LAK on r²SCAN geometries predicts that an O atom (bonded to 3 Ga; 3.41 Å from the defect) at an O vacancy (charge +2; the missing O was bonded to 3 Ga; nearest metals Ga at 1.5 Å, Ga at 2.0 Å, Ga at 2.8 Å, Ga at 3.0 Å and Ga at 3.4 Å) in amorphous gallium-zinc oxide (5:1 Ga:Zn) (remark: such values missed their lab check; a learned potential made the glass; the sign means little, as η is near 1) has a quadrupole coupling C_Q of ¹⁷O of 3.70 MHz.
ωB97M-V//r²SCAN+rVV10 predicts that the reaction Al* + 3 F* + en(g) → AlF3(en)(g) (en = ethylenediamine) at the added Al atom (originally bonded to 5 F) on α-AlF3(01-12) with one added AlF3 unit (1.92 nm² cell) (remark: not checked against measurements) has an overall reaction energy per atom removed of 1.22 eV.
rev-vdW-DF2 predicts that SiH4 adsorbed on Rh(211) precovered with 5.6 Cl per nm² (1.07 nm² cell) (remark: an adsorbed state may be short-lived; only a state on top of the layer, and a chemisorbed one may have been missed; it may split as it lands) has a Si-H bond length within the adsorbate of 1.49 Å.
r²SCAN with HSE06 band edges gives Auᵢ in ScAl₇N₈ in Cm (an ordered alloy) (remark: a lower state may be missing; spin-orbit coupling matters here, and is left out; less sure for a partly filled d or f shell; a charge may not be stable; the host's gap may be too narrow) a transition level above valence band (-1/-2) of 5.18 eV and a transition level below conduction band (-1/-2) of 0.17 eV.
r²SCAN+rVV10 gives the band of the bend of OH bonded to Si (mixed with the Si-O stretch of OH bonded to Si; the higher in wavenumber of 2 such; one mode per cell) at the reacting site after the step O-H* + HfCl4 → O-HfCl3* + HCl on OH-terminated α-cristobalite SiO₂(101) with 4.9 single Si-OH groups per nm² (1.6 nm² cell) (remark: the product may have lower forms) a share of the named motion in the band of 58 %.
r²SCAN+rVV10 on r²SCAN geometries predicts that an extra Zn atom in amorphous Ta3N5 (charge +2, Fermi level at mid-gap, mean over cells' lowest sites) (remark: not checked against measurements; a learned potential made the glass) has a solution energy (against bulk Zn) of -1.76 eV and a solution energy (against a free Zn atom) of -3.45 eV.
HSE06 on r²SCAN geometries gives an H atom (of a hydroxyl; nearest O at 0.971 and 2.57 Å; its O has In at 2.18 Å (which has 6 O), In at 2.20 Å (5 O), In at 2.33 Å (6 O)) at interstitial H (charge +1; as a hydroxyl; nearest metals In at 2.7 Å, In at 2.7 Å, In at 2.8 Å, Ga at 3.1 Å and In at 3.5 Å) in amorphous indium-gallium oxide (3:1 In:Ga) (remark: such values missed their lab check, which had only other elements; a learned potential made the glass) a quadrupole coupling C_Q of ²H of 0.287 MHz and a field-gradient asymmetry η of 0.03.
DFT-r2SCAN gives an O atom (bonded to 1 Ga and 3 Zn; 2.62 Å from the defect) at an O vacancy (charge 0; the missing O was bonded to 2 Ga and 1 Zn; nearest metals Ga at 1.3 Å, Ga at 1.5 Å, Zn at 2.6 Å, Zn at 3.1 Å and Zn at 3.1 Å) in amorphous gallium-zinc oxide (1:5 Ga:Zn) (remark: not checked against measurements; a learned potential made the glass; with the core hole its sign may differ) an initial-state O 1s binding-energy shift (relative to its element's mean in the defect-free film) of 0.14 eV and an initial-state O 1s binding-energy shift (relative to the same atom without the defect) of -0.01 eV.
DD-r²SCAN gives S on Si's site next to Se on Si's site in diamond cubic Si in Fd-3m (in its lowest form at each charge) a transition level above valence band (+2/+1) of 0.68 eV, a pressure coefficient of the transition level's height above the valence band (+2/+1) of -8 meV/GPa and a pressure coefficient of the transition level's depth below the conduction band (+2/+1) of -9 meV/GPa.
rev-vdW-DF2 gives Ir(EtCp)(CO)2 adsorbed on Ir(111) precovered with 5.6 NH per nm² (1.61 nm² cell) (remark: this method missed its lab check on clean surfaces; the layer rearranges into a higher form than its reference, and a lower one may exist; an adsorbate's ring lies on the surface, and has nearly left its metal; the layer has a lower arrangement that the search missed; the search may have missed a lower arrangement of the layer) an adsorption energy (negative if bound) of -2.64 eV and a change in adsorption energy from the clean surface (positive if weaker) of 0.99 eV.
optB88-vdW//rev-vdW-DF2 gives SiH2I2 adsorbed on Ni-terminated δ-Ni2Si(100) (axes b < a < c) precovered with 2.9 CH2CHCH2 per nm² (1.05 nm² cell) (remark: the same calculation in rev-vdW-DF2 missed its lab check on clean surfaces; the layer rearranges into a higher form than its reference, and a lower one may exist; it may split as it lands; an adsorbate has partly split; an adsorbed state may be short-lived) a change in adsorption energy from the clean surface (positive if weaker) of 1.14 eV.
harmonic transition-state theory on RPBE//rev-vdW-DF2 predicts that the reaction Si₃H₈* → SiH₃SiH₂* + SiH₃* on Si-terminated TaSi₂(101̄2) precovered with 3.9 N(CH₃)₂ per nm² (1.53 nm² cell) (remark: the surface itself rearranges; the layer rearranges into a higher form than its reference, and a lower one may exist; only an estimate, as no saddle converged) has a log10 of the reaction probability per collision from the gas (300 °C, if the layer doesn't block it) of -29.9.
DFT-r2SCAN predicts that InGaZnO₄ (space group R3m) with 4% Ge substitution on the Ga sublattice (4.9×10²⁰ cm⁻³) (crystal with Ga and Zn in separate layers, periodic array of neutral dopants, at the undoped r2SCAN lattice, no spin-orbit coupling) (remark: the same calculation in HSE06 missed its lab check) has a calculated change in the band gap on doping (between the host-like band edges) of -0.042 eV.
DD-PBE0 + transition-state theory with r²SCAN prefactors gives hydrogen interstitial (H_i) in a-In-Ga-Mg-O with In:Ga:Mg = 1:1:1 (154-atom sample no. 3) (remark: a learned potential made the glass; the activation energy is too high, to judge by measurements on In-Ga-Zn oxides) a log10 of the defect's diffusivity in cm²/s (at 100 °C, Fermi level at the conduction band minimum, with trapping at charge -1) of -26.5, a log10 of the defect's diffusivity in cm²/s (at 200 °C, Fermi level at the conduction band minimum, with trapping at charge -1) of -21.0, a log10 of the defect's diffusivity in cm²/s (at 300 °C, Fermi level at the conduction band minimum, with trapping at charge -1) of -17.5 and a log10 of the defect's diffusivity in cm²/s (at 400 °C, Fermi level at the conduction band minimum, with trapping at charge -1) of -15.0.
DFT-r2SCAN predicts that an O atom (bonded to 3 Ga; 2.50 Å from the defect) at interstitial H (charge -1; as H on metal; nearest metals Zn at 1.6 Å, Ga at 1.8 Å, Ga at 2.4 Å, Ga at 2.8 Å and Ga at 2.9 Å) in a-In–Ga–Zn–O with cation ratio In:Ga:Zn = 1:4:1 (remark: such values missed their lab check; a learned potential made the glass; usually not the lowest form at this charge; includes a lasting rearrangement of the glass) has a quadrupole coupling C_Q of ¹⁷O of 4.94 MHz and a field-gradient asymmetry η of 0.54.
r²SCAN+rVV10 predicts that the band of the symmetric Ru-C stretch of CH3 bonded to three Ru (one mode per cell) at the reacting site after the step GaMe3 → GaMe2* + Me* on pristine Ru(0001) (1.0 nm² cell) (remark: such values missed their lab check in r2SCAN+rVV10; the product may have lower forms) has a harmonic wavenumber of 388 cm-1 and a harmonic wavenumber with D in place of H of 362 cm-1.
DFT-r2SCAN predicts that Br trapped at a vacancy of Ta in Ta2N in P-31m (Br next to 7 Ta and 4 N) has a shortest Br-Ta distance of 2.52 Å, a shortest Br-N distance of 2.52 Å and a distance of Br from the nearest ideal Ta site (a vacated one) of 0.89 Å.
HSE06 on r²SCAN geometries gives an O atom (bonded to 2 Ga and 2 Zn at 1.88 to 2.28 Å) in amorphous In-Ga-Zn oxide (In:Ga:Zn = 1:3:6) (defect-free, quenched sample 6) (remark: such values missed their lab check; a learned potential made the glass) a quadrupole coupling C_Q of ¹⁷O of -2.82 MHz.
DFT-HSE06 predicts that the Oᵢ-W_{Hf} associate in baddeleyite-type HfO₂ (charge +1, spin 1/2, about C1 symmetry, nucleus: Hf with 7 O at 2.05 to 2.27 Å, 3.05 Å from the atom with the most spin) (remark: this charge is never the stable one; the isotropic part lacks core polarization) has a principal ¹⁷⁷Hf hyperfine value (smallest in size) of -10.1 MHz, a principal ¹⁷⁷Hf hyperfine value (middle in size) of -10.6 MHz and a principal ¹⁷⁷Hf hyperfine value (largest in size) of -11.4 MHz.
one-shot HSE06 on r²SCAN+rVV10 orbitals and geometries gives a polar o-phase (Pca21) Hf₀.₅Zr₀.₅O₂ (101) film with 8 layers of metal ions and vacuum on both sides (polar axis c, Hf and Zr in alternate planes, with 3 HF taken up on each face per 37 Å² cell) (remark: not checked against measurements; it may have no barrier to the lower form; sensitive to the arrangement of H; only metastable; the k-mesh can miss a band edge) an electron affinity (from the bulk band edge, polarization's positive face) of 1.02 eV and an electron affinity (from the bulk band edge, polarization's negative face) of 3.50 eV.
r²SCAN+rVV10 with HSE06 band edges gives Mnᵢ in 3R-MoS₂ in R3m (remark: a lower state may be missing; such peaks were too low in GaN) an emission peak if radiative (hole capture at charge +1) of 0.86 eV.
PBE0-D3(BJ)/SMD//B3LYP-D4 with no outer waters predicts that the formation of [Cr(CH₃N₅)₂(OH)₂(H₂O)₂]⁺ from [Cr(CH₃N₅)(OH)(H₂O)₄]²⁺ and CH₂N₅⁻ with release of H₂O in aqueous solution (ligand, in any protonation state: 5-aminotetrazolate) (remark: the same calculation in ωB97M-V/SMD missed its lab check; the method's mean absolute error on like measurements is 10.0 log units) has a log10 of the binding constant at 25 °C of 10.7.
DFT-r2SCAN gives CdTe (F-43m) at a substitutional Cu doping level of 9.0×10²⁰ cm⁻³ (Cd-site dopant fraction x = 6.25%) (periodic array of neutral dopants, at the undoped r2SCAN+rVV10 lattice, no spin-orbit coupling) (remark: not checked against measurements) a Fermi level below the valence band edge of 0.153 eV and a Fermi level below the conduction band edge of 1.223 eV.
rev-vdW-DF2 gives an ordered monolayer of the sulfonic acid C4H10O3S (R-SO3H → RSO3* + H*, R = butyl, H* on a surface anion) on clean wurtzite ZnO(101̄0) (2.98 molecules per nm², 1 per cell) (remark: this kind of calculation missed its lab check) a monolayer thickness (from the uncoated surface's top atom to the molecules', not counting H) of 5.4 Å.
DFT-HSE06 gives interstitial Si in BiSbTe3 in P2/m (an ordered alloy) (remark: this charge state isn't settled) a distance from the Si atom to its nearest neighbour, Te (charge +4) of 2.48 Å, a distance from the Si atom to its nearest neighbour, Te (charge +2) of 2.86 Å and a distance from the Si atom to its nearest neighbour, Te (charge 0) of 2.45 Å.
TASK on r²SCAN geometries predicts that cubic BN (F-43m) with C at 6.25% of the N positions and a dopant density of 5.3 × 10²¹ /cm³ (periodic array of neutral dopants, at the undoped r2SCAN lattice, no spin-orbit coupling) (remark: not checked against measurements) has a Fermi level below the valence band edge (undoped host with as many holes in jellium) of 0.516 eV.
DFT-HSE06 gives Ga_Hf point defect close to the interface of amorphous HfO₂ on amorphous InGaZn₄O₇ (6.0 Å into the amorphous HfO2 from interface 2, at a site bonded to 6 O, Fermi level at the VBM of amorphous InGaZn4O7, against α-Ga and hcp Hf) (remark: one site in one model; a charge may be bound only by the small cell; a hybrid's energy for a metal is a doubtful reference; not checked against measurements) a formation energy (charge 0) of 7.08 eV.
PBEsol ΔSCF on r²SCAN+rVV10 geometries gives a C atom (in C4H12NSi; bonded to 3 H and Si; one of 2 alike) of reacted SiMe3(NMe2) (split into C4H12NSi (on C) and CH3 (on C)) on bare diamond(100), with symmetric dimers (2×1) (coverage 0.99 per nm²) (remark: not checked against measurements; other products may be lower) a core-level C 1s binding-energy shift (relative to C bonded to 3 H and Si in gaseous SiMe3(NMe2)) of 0.10 eV.
r²SCAN+rVV10 gives SiH(NMe2)3 adsorbed on bare Al(111) (coverage 0.91 per nm², intact) (remark: some Bader basins are ill defined) a net Bader charge on the adsorbate of -0.10 e.
DFT-PBEsol predicts that the band of the skeletal bend at Hf bonded to Ge and three N (mixed with the skeletal bend at N bonded to two C and Hf; torsion of CH3 bonded to N; one mode per cell) at the reacting site after the step Ge-H* + Hf(NMe2)4 → Ge-Hf(NMe2)3* + HNMe2 on Ge(111) with a full monolayer of H in on-top sites (1.2 nm² cell) (remark: not checked against measurements; the product may have lower forms) has an infrared intensity (per cell, field normal to the surface) of 7.3 km/mol.
DFT-HSE06 predicts that Au on Al's site in alpha-Al2O3 in R-3c (net spin 2 μB at charge 0 and 1 μB at charge -1) (remark: such values missed their lab check) has an emission width at 0 K (hole capture at charge -1) of 0.62 eV.
harmonic transition-state theory on optB88-vdW//rev-vdW-DF2 gives the reaction Ni(tmeda)* → Ni(CH3N(CH3)CH2CHN(CH3)CH3)* + H* on Al-terminated NiAl(100) (tmeda: tetramethylethylenediamine) (remark: the same calculation in rev-vdW-DF2 missed its lab check on barriers; the barrier may be too low, as DFT didn't follow the whole path) a log10 of the forward rate constant in s⁻¹ (200 °C) of 2.4, a log10 of the forward rate constant in s⁻¹ (300 °C) of 4.4, a log10 of the forward rate constant in s⁻¹ (400 °C) of 5.8 and a log10 of the backward rate constant in s⁻¹ (300 °C, per site at unit coverages) of -1.2.